Computed values

At the rev-vdW-DF2 level, Ga7AlTe2Se6 [P3m1] (at 6 GPa) shows a calculated band gap of 0.31 eV.

At the PBEsol level, BaSrSc$_{4}$O$_{8}$ [No. 216] shows a calculated band gap of 3.29 eV.

At the GW (G0W0 from HSE06) level, hafnium silicate [No. 65] shows a calculated band gap of 4.37 eV. As measured, HfSiO4 (amorphous) has a band gap of 6.0 eV.

According to PBEsol, Hg$_{3}$S$_{2}$Se [No. 119] has a calculated band gap of 0.00 eV.

According to r²SCAN, ordered Sr0.5Ca0.5InAlTe4 [P422] has a calculated band gap of 1.01 eV.

At the GW (G0W0 from HSE06) level, magnesium silicon nitride [No. 8] (keeping the MgGeN$_{2}$ lattice) shows a calculated band gap of 4.17 eV. In the lab, unstrained MgSiN2 (Pna21) shows a band gap of 5.6 eV (X-ray emission and absorption).

At the HSE06 level, Ga2AlPAs2 [Imm2] shows a calculated band gap of 2.07 eV.

According to TASK, VRh$_{8}$ [No. 139] (9 GPa) has a calculated band gap of 0.00 eV.